When Rh replacing Si in beta-SiC is calculated with DD-RSH-CAM (remark: a lower state may be missing), the no-phonon line energy for hole trapping by the defect in charge state 0 is 1.83 eV, the structural relaxation energy after a defect of charge 0 captures a hole is 0.29 eV, the mean phonon energy ħω for hole capture at q = 0 is 84 meV, the lower bound on the Huang–Rhys factor S for hole capture in charge state 0 is 3.4, the classical hole capture barrier from the configuration coordinate diagram (initial charge 0) is 2.08 eV and the PL peak position for radiative hole capture by the 0 charge state is 1.55 eV.
We ran DD-RSH-CAM on interstitial Zn in MgO (remark: a lower state may be missing; this method missed its lab check on levels) and found that its no-phonon line energy for hole trapping by the defect in charge state +1 is 6.47 eV, its structural relaxation energy after a defect of charge +1 captures a hole is 1.91 eV, its mean phonon energy ħω for hole capture at q = +1 is 61 meV, its classical hole capture barrier from the configuration coordinate diagram (initial charge +1) is 2.74 eV, its PL peak position for radiative hole capture by the +1 charge state is 4.57 eV and its emission linewidth at 300 K for hole capture by the +1 charge state is 0.88 eV.
We ran DD-RSH-CAM on Si replacing P in GaP (remark: this method missed its lab check on levels) and found that its 0–0 transition energy for electron capture starting from charge state 0 is 1.88 eV, its relaxation energy for electron capture in charge state 0 is 0.20 eV, its mean phonon energy ħω for electron capture at q = 0 is 37 meV, its S (Huang–Rhys, lower bound) for e⁻ capture at q = 0 is 5.4, its classical electron capture barrier for charge state 0 is 3.56 eV and its luminescence peak if a centre of charge 0 captures an electron radiatively is 1.68 eV.
When In replacing Nb in B-Nb$_2$O$_5$ (C2/c, monoclinic) is calculated with hybrid DFT (HSE06), the 0–0 transition energy for electron capture starting from charge state -1 is 2.93 eV, the relaxation energy for electron capture in charge state -1 is 1.70 eV, the mean phonon energy ħω for electron capture at q = -1 is 51 meV, the S (Huang–Rhys, lower bound) for e⁻ capture at q = -1 is 33.7, the classical electron capture barrier for charge state -1 is 0.22 eV and the luminescence peak if a centre of charge -1 captures an electron radiatively is 1.23 eV.
When W replacing Zr in ordered Hf$_{0.5}$Zr$_{0.5}$O$_2$ (P2$_1$, monoclinic) (ordered alloy) is calculated with hybrid DFT (HSE06), the no-phonon line energy for hole trapping by the defect in charge state +1 is 3.06 eV, the structural relaxation energy after a defect of charge +1 captures a hole is 0.96 eV, the mean phonon energy ħω for hole capture at q = +1 is 77 meV, the lower bound on the Huang–Rhys factor S for hole capture in charge state +1 is 12.5, the classical hole capture barrier from the configuration coordinate diagram (initial charge +1) is 1.15 eV and the PL peak position for radiative hole capture by the +1 charge state is 2.10 eV.
When Cu replacing Al in rhombohedral AlF$_3$ is calculated with hybrid DFT (HSE06) (remark: this method missed its lab check on levels), the 0–0 transition energy for electron capture starting from charge state 0 is 6.56 eV, the relaxation energy for electron capture in charge state 0 is 1.75 eV, the mean phonon energy ħω for electron capture at q = 0 is 85 meV, the S (Huang–Rhys, lower bound) for e⁻ capture at q = 0 is 20.6, the classical electron capture barrier for charge state 0 is 3.32 eV and the luminescence peak if a centre of charge 0 captures an electron radiatively is 4.81 eV.
When interstitial Cr in anatase TiO$_2$ is calculated with r2SCAN with HSE06 band edges (remark: a lower state may be missing; an unsure finite-size correction), the 0–0 transition energy for electron capture starting from charge state +5 is 2.45 eV, the relaxation energy for electron capture in charge state +5 is 0.89 eV, the mean phonon energy ħω for electron capture at q = +5 is 86 meV, the S (Huang–Rhys, lower bound) for e⁻ capture at q = +5 is 10.3, the classical electron capture barrier for charge state +5 is 0.68 eV and the emission linewidth at 300 K for electron capture by the +5 charge state is 0.67 eV.
We ran DD-RSH-CAM on Pd replacing Hf in baddeleyite-type HfO$_2$ and found that its 0–0 transition energy for electron capture starting from charge state -1 is 3.69 eV, its relaxation energy for electron capture in charge state -1 is 1.99 eV, its mean phonon energy ħω for electron capture at q = -1 is 49 meV, its classical electron capture barrier for charge state -1 is 0.36 eV, its luminescence peak if a centre of charge -1 captures an electron radiatively is 1.70 eV and its emission linewidth at 300 K for electron capture by the -1 charge state is 0.85 eV.